DFT results

orthorhombic IrCoTa2Ge2 (space group Pmc21), (100)-plane biaxial strain: -1.2% / r2SCAN / volume: 15 Å³/atom
tetragonal NiIrMnTi (space group P42/mmc) / PBEsol (remark: doubtful: it relaxed to a cell whose proportions differ from the given one's by over 8%) / volume: 13 Å³/atom